Simulation summary

Task: estimate the DFT-PBEsol result for rhombohedral AgLi$_5$AlSn in R3m (-0.8% [0001] uniaxial strain).
Answer: volume 16.5 Å³/atom